Simulation summary

In the lab, BaCrF5 (P212121) shows a Néel temperature of 3.4 K (orthorhombic). At the r2SCAN+U level, BaCrF5 (space group P2_12_12_1) shows a Neel temperature of 1.5 K, a mean field temperature of 4.0 K, a Curie Weiss temperature of -4.0 K, a magnon bandwidth of 0.73 meV, a fastest magnon speed of 0.25 km/s and a slowest magnon speed of 0.05 km/s.
At the DFT-r2SCAN level, cubic perovskite CaCoH3 shows a Neel temperature of 470 K, a mean field temperature of 729 K, a Curie Weiss temperature of -1060 K, a magnon bandwidth of 239 meV and a fastest magnon speed of 70 km/s.